Simulation summary

Within r2SCAN meta-GGA, rhombohedral Rb$_3$Tl$_3$CdF$_8$ (R$\bar{3}$m) is found to have a Cd–F nearest-neighbor distance of 2.26 angstrom, a Rb–F nearest-neighbor distance of 2.76 angstrom and a Tl–F nearest-neighbor distance of 2.76 angstrom.
Within r2SCAN meta-GGA, monoclinic Ba$_3$Au$_4$Si$_4$ (C2/m) is found to have a nearest-neighbour Si–Si distance of 2.38 angstrom, an Au–Si nearest-neighbor distance of 2.55 angstrom and a Ba–Au nearest-neighbor distance of 3.40 angstrom.
RuPd8 (I4/mmm) was studied in r2SCAN meta-GGA, where its nearest-neighbour Pd–Pd distance equals 2.73 angstrom and its Ru–Pd nearest-neighbor distance equals 2.74 angstrom.
MnV(P2O7)2 (P1) was studied in r2SCAN+U, where its P–O nearest-neighbor distance equals 1.47 angstrom, its V–O nearest-neighbor distance equals 1.84 angstrom and its Mn–O nearest-neighbor distance equals 1.92 angstrom.
rhombohedral Li$_3$CdF$_6$ (R3) was studied in r2SCAN meta-GGA, where its Li–F nearest-neighbor distance equals 1.92 angstrom and its Cd–F nearest-neighbor distance equals 2.12 angstrom.
hexagonal CoIr$_3$ (P$\bar{6}$m2) was studied in r2SCAN meta-GGA, where its Co–Ir nearest-neighbor distance equals 2.58 angstrom and its nearest-neighbour Ir–Ir distance equals 2.70 angstrom.
monoclinic Hg$_2$CrF$_8$ (C2/m) was studied in r2SCAN+U+rVV10, where its Cr–F nearest-neighbor distance equals 1.81 angstrom and its Hg–F nearest-neighbor distance equals 2.19 angstrom.
Within r2SCAN meta-GGA, trigonal Ca$_3$Cu$_2$Zn$_2$P$_4$ (P$\bar{3}$m1) is found to have a Cu–P nearest-neighbor distance of 2.32 angstrom, a Zn–P nearest-neighbor distance of 2.42 angstrom and a Ca–P nearest-neighbor distance of 2.93 angstrom.
Within r2SCAN+rVV10, trigonal KNaNbCl$_6$ (P$\bar{3}$1c) is found to have a Nb–Cl nearest-neighbor distance of 2.43 angstrom, a Na–Cl nearest-neighbor distance of 2.76 angstrom and a K–Cl nearest-neighbor distance of 3.07 angstrom.
Within r2SCAN meta-GGA, orthorhombic La$_4$Ni$_3$Ge$_{12}$ (Pmm2) is found to have a Ni–Ge nearest-neighbor distance of 2.36 angstrom, a nearest-neighbour Ge–Ge distance of 2.46 angstrom and a La–Ge nearest-neighbor distance of 3.13 angstrom.
Within r2SCAN+rVV10, monoclinic CrPaTe$_4$ (C2/m) is found to have a Cr–Te nearest-neighbor distance of 2.80 angstrom and a Pa–Te nearest-neighbor distance of 2.96 angstrom.
orthorhombic Y$_{11}$Ag$_4$In$_9$ (Cmmm) was studied in r2SCAN meta-GGA, where its Y–Ag nearest-neighbor distance equals 2.96 angstrom, its Ag–In nearest-neighbor distance equals 3.10 angstrom and its Y–In nearest-neighbor distance equals 3.23 angstrom.